Computed values

Sr2ScNbO6 [Pmm2] | PBEsol (remark: doubtful) | calculated bandgap energy: 1.41 eV
orthorhombic TiW [Cmmm], -3% uniaxial strain along [010] | PBEsol | calculated bandgap energy: 0.00 eV